DFT results

| formula | symmetry | theory | result |
|---|---|---|---|
| trigonal Mg$_{4}$CdTe$_{5}$ (magnesium cadmium telluride) | P3m1 | r2SCAN+rVV10 | mean onsite force constant of the magnesium atoms 80 N/m; mean onsite force constant of the cadmium atoms 79 N/m; mean onsite force constant of the tellurium atoms 94 N/m |
| MoCoB | Pnma | r2SCAN meta-GGA | mean onsite force constant of the molybdenum atoms 285 N/m; mean onsite force constant of the cobalt atoms 258 N/m; mean onsite force constant of the boron atoms 182 N/m |
| pyrite FeS2 | Pa-3 | r2SCAN meta-GGA | mean onsite force constant of the iron atoms 289 N/m; mean onsite force constant of the sulfur atoms 240 N/m |
| monoclinic SrTaO$_{2}$N | Cc | r2SCAN meta-GGA | mean onsite force constant of the strontium atoms 101 N/m; mean onsite force constant of the tantalum atoms 466 N/m; mean onsite force constant of the oxygen atoms 180 N/m; mean onsite force constant of the nitrogen atoms 278 N/m |
| trigonal SrZn$_{2}$P$_{2}$ (strontium zinc phosphide) | P$\bar{3}$m1 | r2SCAN meta-GGA | mean onsite force constant of the strontium atoms 86 N/m; mean onsite force constant of the zinc atoms 79 N/m; mean onsite force constant of the phosphorus atoms 133 N/m |
| orthorhombic Mg$_{2}$GeO$_{4}$ | Pnma | r2SCAN meta-GGA | mean onsite force constant of the magnesium atoms 164 N/m; mean onsite force constant of the germanium atoms 616 N/m; mean onsite force constant of the oxygen atoms 253 N/m |
| orthorhombic MgFeScO$_{4}$ (magnesium iron scandium oxide) | Imma | r2SCAN+U | mean onsite force constant of the magnesium atoms 174 N/m; mean onsite force constant of the iron atoms 291 N/m; mean onsite force constant of the scandium atoms 280 N/m; mean onsite force constant of the oxygen atoms 200 N/m |
| tetragonal AgCu$_{2}$VSe$_{4}$ (silver copper vanadium selenide) | P$\bar{4}$2m | r2SCAN meta-GGA | mean onsite force constant of the silver atoms 66 N/m; mean onsite force constant of the copper atoms 97 N/m; mean onsite force constant of the vanadium atoms 274 N/m; mean onsite force constant of the selenium atoms 148 N/m |
| Ti3P-type Ta$_{3}$Si | - | r2SCAN meta-GGA | mean onsite force constant of the tantalum atoms 222 N/m; mean onsite force constant of the silicon atoms 246 N/m |
| cubic Mn$_{2}$RuSi (manganese ruthenium silicide) | F$\bar{4}$3m | r2SCAN meta-GGA | mean onsite force constant of the manganese atoms 167 N/m; mean onsite force constant of the ruthenium atoms 162 N/m; mean onsite force constant of the silicon atoms 128 N/m |
| Bi4Ru2O11 | P-1 | r2SCAN meta-GGA | mean onsite force constant of the bismuth atoms 173 N/m; mean onsite force constant of the ruthenium atoms 481 N/m; mean onsite force constant of the oxygen atoms 163 N/m |
| monoclinic Gd$_{2}$GeO$_{5}$ | P2$_{1}$/c | r2SCAN meta-GGA | mean onsite force constant of the gadolinium atoms 213 N/m; mean onsite force constant of the germanium atoms 587 N/m; mean onsite force constant of the oxygen atoms 215 N/m |